Ti3NbC in No. 12, fluorine at an interstitial site by r2SCAN → binding energy of a single interstitial F atom 4.29 eV, V(host + one F atom) − V(host) 3.7 Å³, F-induced change in net cell magnetic moment (one atom added) 0.00 Bohr magnetons
Ba2Zn2P3 in No. 12, fluorine at an interstitial site by r²SCAN+rVV10 (remark: may include the filling of a band) → binding energy of a single interstitial F atom 4.04 eV
BOYS (Sr3Y(BO3)3) in No. 148, fluorine at an interstitial site by r2SCAN → binding energy of a single interstitial F atom 1.08 eV, V(host + one F atom) − V(host) 4.1 Å³, F-induced change in net cell magnetic moment (one atom added) 1 Bohr magnetons
Pd2Te in No. 62, fluorine at an interstitial site by r2SCAN (remark: with the framework broken) → binding energy of a single interstitial F atom 1.54 eV
ScZrN in P-6m2, interstitial F by r2SCAN → binding energy of a single interstitial F atom 4.66 eV, V(host + one F atom) − V(host) 3.0 Å³, F-induced change in net cell magnetic moment (one atom added) 0.00 Bohr magnetons
ScHf2N3 in No. 164, fluorine at an interstitial site by r2SCAN → binding energy of a single interstitial F atom 0.74 eV, V(host + one F atom) − V(host) 11.7 Å³, F-induced change in net cell magnetic moment (one atom added) 0.00 Bohr magnetons
zircon-type yttrium arsenate in No. 141, fluorine at an interstitial site by r2SCAN → binding energy of a single interstitial F atom -0.25 eV, V(host + one F atom) − V(host) 4.1 Å³, F-induced change in net cell magnetic moment (one atom added) 1 Bohr magnetons
Zr2BN in No. 63, fluorine at an interstitial site by r2SCAN → binding energy of a single interstitial F atom 1.85 eV, V(host + one F atom) − V(host) 10.2 Å³, F-induced change in net cell magnetic moment (one atom added) 0.00 Bohr magnetons